{"formula": "indium gallium zinc oxide", "sg": "P2/m", "case": "vanadium dopant on a gallium site, with its cations ordered, in its lowest form at each charge", "xc": "HSE06", "remark": "the supercell may bias an open shell's anisotropy; not checked against measurements", "slope of the formation energy with tensile biaxial strain in the (001) plane (charge 0) [meV/%]": -16, "slope of the formation energy with tensile strain under uniaxial stress along [100] (charge 0) [meV/%]": 1}
{"formula": "rutile (titanium(IV) oxide)", "case": "Mg(Ti), charge -1, spin 1/2, about Cs symmetry, nucleus: O with 3 Ti at 1.93 to 2.01 Å, 2.76 Å from the atom with the most spin, mean of 2 alike", "xc": "HSE06", "remark": "this charge is never the stable one", "principal ¹⁷O hyperfine value (smallest in size) [MHz]": 0.11, "principal ¹⁷O hyperfine value (middle in size) [MHz]": 0.18, "principal ¹⁷O hyperfine value (largest in size) [MHz]": -9.65, "core-polarization part of the isotropic ¹⁷O hyperfine coupling [MHz]": 2.59}
{"formula": "an adlayer of CO on Al-terminated Al3Ta(110)", "case": "1.4 nm² cell", "xc": "RPBE//rev-vdW-DF2", "remark": "not checked against measurements", "mean adsorption energy per adsorbate (negative if bound) (0.7 per nm²) [eV]": -0.51, "mean adsorption energy per adsorbate (negative if bound) (2.2 per nm²) [eV]": -0.45, "mean adsorption energy per adsorbate (negative if bound) (4.3 per nm²) [eV]": -0.37, "mean adsorption energy per adsorbate (negative if bound) (6.5 per nm²) [eV]": -0.36, "mean adsorption energy per adsorbate (negative if bound) (8.6 per nm²) [eV]": -0.31, "mean adsorption energy per adsorbate (negative if bound) (10.8 per nm²) [eV]": -0.25}
{"formula": "CoSi", "sg": "P213", "case": "free-standing 0.42 nm diameter [111] nanowire, 10 atoms per repeat, as Co5Si5", "xc": "r²SCAN", "share of the bulk's bonds lost in the ideal cut (bonds of up to 2.75 Å) [%]": 57, "share of undercoordinated atoms in the ideal cut [%]": 100}
{"formula": "o-Hf₀.₅Zr₀.₅O₂ (Pca2₁, polar)", "case": "clamped to the polar phase's (111) plane at +2% biaxial strain, in its own lowest orientation, one quasi-random Hf16Zr16O64 cell", "xc": "LDA", "remark": "not checked against measurements", "shortest edge of the pseudocubic cell [Å]": 5.038, "middle edge of the pseudocubic cell [Å]": 5.046, "longest edge of the pseudocubic cell [Å]": 5.243}
{"formula": "an adlayer of atomic O on Si-terminated Mo3Si(110)", "case": "1.35 nm² cell", "xc": "r²SCAN+rVV10//rev-vdW-DF2", "remark": "not checked against measurements", "mean formation energy per adsorbate (0.7 per nm², against O2(g)) [eV]": -3.09}
{"formula": "free-standing (111) slab of nonpolar orthorhombic (Pbcn) HfO₂ with 5 cation layers", "case": "indexed on a 4.9 × 5.7 × 5.2 Å cell, with 2 × (O replaced by NH) on each face per 48 Å² cell", "xc": "r²SCAN+rVV10", "remark": "not checked against measurements; it may have no barrier to the lower form; sensitive to the arrangement of H; only metastable", "effective coordination number in cation layer 1 (counted from the face with the higher vacuum level)": 4.8, "effective coordination number in cation layer 2 (counted from the face with the higher vacuum level)": 5.9, "effective coordination number in cation layer 3 (counted from the face with the higher vacuum level)": 5.9, "effective coordination number in cation layer 4 (counted from the face with the higher vacuum level)": 5.8, "effective coordination number in cation layer 5 (counted from the face with the higher vacuum level)": 5.5}
{"formula": "amorphous In-Zn-O with In:Zn = 1:2", "case": "O atom (bonded to 1 In and 3 Zn; 2.73 Å from the defect) at interstitial H (charge +1; as a hydroxyl; nearest metals Zn at 2.3 Å, Zn at 2.4 Å, In at 2.4 Å, Zn at 2.4 Å and In at 2.8 Å)", "xc": "HSE06 on r²SCAN geometries", "remark": "such values missed their lab check; a learned potential made the glass", "quadrupole coupling C_Q of ¹⁷O [MHz]": 2.33}
{"formula": "monoclinic zirconium(IV) oxide", "sg": "P2₁/c", "case": "Nᵢ, charge -1, at a 3-fold site of O, C1 symmetry, local vibrational mode: the only one, mainly a stretch of O-N", "xc": "r²SCAN", "remark": "its lab check passed, but had no case like this; the structure may be metastable in r2SCAN", "harmonic wavenumber [cm-1]": 893, "harmonic wavenumber (¹⁵N in place of ¹⁴N at the defect's N) [cm-1]": 878, "harmonic wavenumber (¹⁸O in place of ¹⁶O at an O 1.49 Å from the defect's N) [cm-1]": 870}
{"formula": "reaction CHC(O)O* + O* → CC(O)O* + OH* on the Ru(101̄5) surface", "xc": "harmonic transition-state theory on optB88-vdW//rev-vdW-DF2", "remark": "the same calculation in rev-vdW-DF2 missed its lab check on barriers", "log10 of the forward rate constant in s⁻¹ (200 °C, per site at unit coverages)": -3.7, "log10 of the forward rate constant in s⁻¹ (300 °C, per site at unit coverages)": -0.7, "log10 of the forward rate constant in s⁻¹ (400 °C, per site at unit coverages)": 1.4, "log10 of the backward rate constant in s⁻¹ (300 °C, per site at unit coverages)": -3.0}
{"formula": "isolated Mo adatom on Mo(110) with in-surface Mn at a concentration of 1/4 ML", "xc": "transition-state theory on RPBE with PBEsol's prefactor", "remark": "not checked against measurements; the added element's arrangement is assumed", "rate per path of hopping in the easiest direction (25 °C) [s⁻¹]": 3.6, "rate per path of hopping in the easiest direction (100 °C) [s⁻¹]": 840, "rate per path of hopping in the easiest direction (250 °C) [s⁻¹]": 420000, "rate per path of hopping in the easiest direction (400 °C) [s⁻¹]": 1.3e+07}
{"formula": "dissociation of adsorbed SiH₃SiHSiH₃ into adsorbed SiH₃SiH and SiH₃ on the Si-terminated CoSi₂(111) surface", "xc": "harmonic transition-state theory on r²SCAN+rVV10//rev-vdW-DF2", "remark": "the same calculation in rev-vdW-DF2 missed its lab check on barriers; the saddle has no imaginary mode on a rigid slab", "log10 of the backward rate constant in s⁻¹ (300 °C, per site at unit coverages)": 9.2}
{"formula": "reaction Nb(N(CH3)2)5(g) + 19/2 SiH2Cl2(g) → NbSi2(s) + 4 SiHCl3(g) + 7/2 SiCl2(g) + 5 HCN(g) + 10 H2(g) + 5 CH4(g)", "xc": "ωB97M(2) with measured sublimation enthalpies and rev-vdW-DF2's formation energy of the solid", "remark": "the same calculation in ωB97M-V missed its lab check", "reaction enthalpy at 298 K [eV]": 7.52}
{"formula": "gas-phase reaction cyclo[CH(SiH3)CHCHCHCH] → cyclo[C(SiH2)CHCHCHCH] + H2", "xc": "CCSD(T)//PBE0-D3(BJ)", "remark": "the same calculation in ωB97M-V missed its lab check on main-group barriers", "activation enthalpy at 298 K (one step) [kJ/mol]": 314.6}
{"formula": "pristine RuAl (110) facet", "case": "C atom (bonded to O and 2 C, and to Ru of the surface; one of 2 alike) of intact adsorbed hexafluoroacetylacetone (enol), coverage 1.00 per nm²", "xc": "RPBE ΔSCF on r²SCAN+rVV10 geometries", "remark": "its lab check passed, but had no case like this", "core-level C 1s binding energy (from the Fermi level, calibrated to one measured line) [eV]": 285.74}
{"formula": "the gas-phase reaction CH3 → CH2 + H", "xc": "r²SCAN+rVV10//PBE0-D3(BJ)", "reaction enthalpy at 298 K [kJ/mol]": 453.6}